Calculated properties

[MEAM (force field)] (11-20)-oriented L11 NiCu surface, 8.8 Å film: E_surf = 1.7 J/m²
[WC] (111)-oriented L12 Ni3Ga surface, 8.1 Å film (remark: doubtful: it includes the strain energy of another functional's geometry): E_surf = 1.9 J/m²
[DFT (PBEsol)] InGaN2 (space group P3m1), (11-20) surface, 8.3 Å film (remark: doubtful: it includes the strain energy of another functional's geometry): E_surf = 1.4 J/m²
[DFT (PBEsol)] (100)-oriented rutile-type IrO2 surface, 17.9 Å film: E_surf = 2.3 J/m²
[DFT (PBEsol)] Cu2GaAlO4 (space group P-3m1), (11-20) surface, 5.8 Å film: E_surf = 1.2 J/m²
[SevenNet-0 (machine-learned potential)] ZrTiNbN3 (space group Imm2), (010) surface, 6.6 Å film: E_surf = 1.1 J/m²
[DFT (LDA)] Mn3Sn (space group P63/mmc), (0001) surface, 8.6 Å film (remark: doubtful: it includes the strain energy of another functional's geometry): E_surf = 2.3 J/m²
[PW91] (100)-oriented Ni2InBi surface (space group Pmn21), 6.0 Å film (remark: doubtful: it includes the strain energy of another functional's geometry): E_surf = 1.0 J/m²
[DFT (r2SCAN)] (110)-oriented TiVGe2Si2 surface (space group F222), 4.1 Å film: E_surf = 1.3 J/m²
[PET-MAD-S 1.6 (machine-learned potential)] (110)-oriented LiIn surface (space group Pm-3m), 14.2 Å film: E_surf = 0.5 J/m²
[PBE+D4] BiSeCl (space group Pnma), (001) surface, 7.5 Å film (remark: doubtful: it includes the strain energy of another functional's geometry): E_surf = 0.2 J/m²
[MACE-MPA-0 (machine-learned potential)] (100)-oriented ordered W0.5Mo0.5N surface (space group Imm2), 8.6 Å film: E_surf = 2.1 J/m²
[DFT (PBEsol)] (111)-oriented alpha′-Ag3In surface, 7.2 Å film: E_surf = 0.8 J/m²
[DFT (LDA)] PaC2 (space group I4/mmm), (001) surface, 12.2 Å film (remark: doubtful: it includes the strain energy of another functional's geometry): E_surf = 1.9 J/m²
[AM05] (010)-oriented PtNiSi2 surface (space group Pmc21), 17.3 Å film (remark: doubtful: it includes the strain energy of another functional's geometry): E_surf = 2.4 J/m²
[DFT (PBE)] (10-10)-oriented InSc2N3 surface (space group P-3m1), 11.2 Å film: E_surf = 2.6 J/m²
[DFT (LDA)] (11-20)-oriented AgInS2 surface (space group R-3m), 3.8 Å film (remark: doubtful: it includes the strain energy of another functional's geometry): E_surf = 0.3 J/m²
[PET-OMat-S (machine-learned potential)] Zr2AlN3 (space group I4/mmm), (001) surface, 13.3 Å film: E_surf = 1.2 J/m²
[DFT (LDA)] Ga2PAs (space group R3m), (11-20) surface, 9.7 Å film: E_surf = 0.9 J/m²
[DFT (PBEsol)] (0001)-oriented InGaO3 surface (space group R-3), 4.8 Å film (remark: doubtful: it includes the strain energy of another functional's geometry): E_surf = 1.2 J/m²
[rSCAN] (001)-oriented B20 CoSi surface, 4.4 Å film (remark: doubtful: it includes the strain energy of another functional's geometry): E_surf = 2.0 J/m²
[DFT (PBEsol)] (11-20)-oriented wurtzite BeTe surface, 4.0 Å film (remark: doubtful: it includes the strain energy of another functional's geometry): E_surf = 0.4 J/m²
[DFT (LDA)] Nb5Te4 (space group I4/m), (001) surface, 3.6 Å film (remark: doubtful: it includes the strain energy of another functional's geometry): E_surf = 1.5 J/m²
[WC] (010)-oriented ordered NbAs0.5P0.5 surface (space group Imm2), 8.5 Å film (remark: doubtful: it includes the strain energy of another functional's geometry): E_surf = 2.8 J/m²
[DFT (PBE)] (001)-oriented Ru2GaBi surface (space group P21), 5.1 Å film (remark: doubtful: it includes the strain energy of another functional's geometry): E_surf = 0.4 J/m²
[DFT (PBEsol)] (11-20)-oriented RuIr surface (space group R-3m), 6.8 Å film (remark: doubtful: it includes the strain energy of another functional's geometry): E_surf = 3.4 J/m²
[DFT (PBEsol)] (110)-oriented bcc Fe surface, 16.0 Å film (remark: doubtful: it includes the strain energy of another functional's geometry): E_surf = 2.9 J/m²; vs measured: Fe (Im-3m): mean surface energy 1.95 J/m²
[DFT (PBE)] C40 NbSi2 (space group P6422), (0001) surface, 4.4 Å film (remark: doubtful: it includes the strain energy of another functional's geometry): E_surf = 2.1 J/m²
[DFT (PBEsol)] (001)-oriented PtPdTe4 surface (space group P21/c), 10.0 Å film: E_surf = 0.4 J/m²
[PET-OMAD-S+D3(BJ) (machine-learned potential)] (11-20)-oriented ordered Cd0.5Zn0.5Se0.5Te0.5 surface (space group P3m1), 8.5 Å film: E_surf = 0.4 J/m²
[PET-OMat-S (machine-learned potential)] AlCu (space group P4/mmm), (110) surface, 7.9 Å film: E_surf = 1.2 J/m²
[DFT (LDA)] (11-20)-oriented NaYO2 surface (space group R-3m), 5.1 Å film (remark: doubtful: it includes the strain energy of another functional's geometry): E_surf = 1.8 J/m²